optB88-vdW gives a (001)-oriented MoW4Ta surface in #11 (15.5 Å film) a vacuum work function of 4.05 eV.
BEEF-vdW gives the (100) surface of Ti2NbGe2 in P4/mbm (10.2 Å film) a vacuum work function of 4.33 eV.